Computed values

| crystal | symmetry | system | theory | remark | result |
|---|---|---|---|---|---|
| SiSn | Fmmm, #69 | (001) surface, 11.0 Å slab, dangling bonds saturated with H | HSE06 | - | electron affinity χ 3.9 eV |
| Nb₅Ru | P4/mmm, #123 | (110) surface, thickness t = 9.1 Å | PET-OMat-S (machine-learned potential) | - | γ_surf 2.2 J m-2 |
| LaTaN₂O | Pbcm, #57 | (010) surface, thickness t = 11.2 Å | vdW-DF | - | ionization potential 5.0 eV |
| Pd₈PtTe₆ | Cm, #8 | two solute atoms near each other | OFR2 | - | N(E) within ~0.4 eV of EF 0.563 states/eV per atom |
| Cd3Hg2Se5 | R3m | (11-20) surface, 4.3 Å film | HSE06 | - | electron affinity χ 3.7 eV |
| Na2PtTe2 | Cmc21 | (010) surface, 11.4 Å film | HSE06 | - | calculated bandgap energy 1.2 eV |
| MnNi₅ | Cmmm, #65 | (010) surface, thickness t = 10.5 Å | r²SCAN | doubtful | E_vac − EF 4.7 eV |
| PtSe₂Br₂ | - | neutral bromine monovacancy in a sheet, 20 atoms/cell | HSE06 | doubtful | ionization potential 6.6 eV |
| Zr₂Zn₃Ga₃ | Pmmm, #47 | neutral zinc monovacancy (site 1 of 3), 32 atoms/cell | HISS | - | N(E) within ~0.4 eV of EF 0.250 states/eV per atom |
| antiperovskite Sc₃InN | Pm3̄m, #221 | carbon-on-nitrogen substitution, substitution level 1/8 | r²SCAN | - | lattice parameter along the a axis 4.465 Å; average nearest-neighbor distance at the 6-coordinate dopant site 2.243 Å; relative change in mean atomic volume 0.726 % |
| Ag₂GeSeTe₂ | Cm, #8 | boron-on-germanium substitution, substitution level 1/6 | r²SCAN | - | lattice parameter along the a axis 7.471 Å; b lattice parameter 13.08 Å; unit cell dimension c 7.002 Å; average nearest-neighbor distance at the 4-coordinate dopant site 2.212 Å; relative change in mean atomic volume -3.044 % |
| Pb₃Sn₃Se₂Te₄ | P1̄, #2 | neutral selenium on the tin site (site 2 of 2), 36 atoms/cell | HSE06 | - | calculated widest band gap in the vicinity of the Fermi level 0.492 eV; calculated occupied-unoccupied gap 0.492 eV |
| ErH₃O₃ | P6₃/m, #176 | (0001) surface, thickness t = 3.5 Å | HSE06 | not the ground state | net magnetization 0.4 Bohr magnetons per atom |
| Pt₇Ga₂Sn | I4/mmm, #139 | - | HSE06 | - | calculated bandgap energy 0.0 eV |
| La4Sn3PbO4 | I4mm | - | PBEsol | - | largest normal-mode wavenumber at the simulation cell's Brillouin-zone center 508.2 cm^-1; E_mix (ref. LaSnO and LaPbO, both P4/nmm) 1.677 meV per atom |
| Ti₆Ga₂C | P6̄2m, #189 | neutral carbon on the gallium site, relative to the pure elements, supercell of 27 atoms | PBEsol | - | defect formation energy 1.3 eV |
| ScRuGa5 | P4/mmm | neutral Sc vacancy, 28-atom cell, from the pure elements | PBEsol | - | defect formation energy 2.8 eV |
| Pd5Cu3 | Cmmm | neutral Pd vacancy (site 3 of 3), 32-atom cell | HSE06 | - | N(E) within ~0.4 eV of EF 0.496 states/eV per atom |
| CdSb₂ | I4₁22, #98 | tellurium-on-antimony substitution, substitution level 1/16 | HSE06 | - | calculated widest band gap in the vicinity of the Fermi level 0.221 eV; calculated occupied-unoccupied gap 0.000 eV |
| Ta3W2Mo2 | P-1 | (010) surface, 11.9 Å film | r2SCAN+SOC | doubtful: it includes the strain energy of another functional's geometry | γ_surf 3.5 J m-2 |
| Sc₄NiCu₃ | P4/mmm, #123 | (110) surface, thickness t = 11.2 Å | r²SCAN | - | N(E) within ~0.2 eV of EF 0.779 states/eV per atom |
| Ca₃YZr₂N₆ | C2/m, #12 | (010) surface, thickness t = 15.1 Å | r2SCAN+D3(BJ) | - | γ_surf 2.3 J m-2 |
| LiFePb₂O₆ | R3, #146 | neutral iron monovacancy, 40 atoms/cell | PBEsol | - | N(E) within ~0.4 eV of EF 0.204 states/eV per atom; spin polarization ratio near the Fermi energy -86.48 %; net spin magnetization integrated over the cell 6.049 μ_B; max. atomic spin moment ms 1.609 μ_B |
| RuCu₂Al₃ | P4/mmm, #123 | (101) surface, thickness t = 14.2 Å | BEEF-vdW | - | E_vac − EF 4.6 eV |
| Hf₂Nb₃C₅ | C2/m, #12 | - | r²SCAN | - | N(E) within ~0.4 eV of EF 0.280 states/eV per atom |
| Zr₄NiGa | I422, #97 | - | r²SCAN | - | lattice parameter along the a axis 6.711 Å; unit cell dimension c 5.143 Å; density ρ 7.073 g/cc; average nearest-neighbor distance 2.748 Å; closest atom–atom distance 2.572 Å |
| Rh₈Pt | - | (110) film, ~11 Å thick ({100} of the parent cubic lattice) | LDA (VWN) | - | N(E) within ~0.2 eV of EF 1.480 states/eV per atom |
| Al2CS | I-42d | - | rMS-RPBEl | doubtful: it includes the strain energy of another functional's geometry | formation energy -0.6 eV atom⁻¹ |
| SrRh₂As₂ | P2₁/c, #14 | (001) surface, thickness t = 8.4 Å | HSE06 | - | calculated bandgap energy 0.0 eV |
| delta-AuSn | - | lithium-on-gold substitution, substitution level 1/16 | HSE06 | doubtful | N(E) within ~0.4 eV of EF 0.273 states/eV per atom |
| SrCa₂Te₃ | P3̄m1, #164 | (112̄0) surface, thickness t = 13.6 Å | GAM | doubtful: it includes the strain energy of another functional's geometry | γ_surf 0.5 J m-2 |
| BiSbSe₃ | Pmn2₁, #31 | sheet, 1 monolayer | r2SCAN+D4 | doubtful: it includes the strain energy of another functional's geometry | formation energy -0.3 eV atom⁻¹ |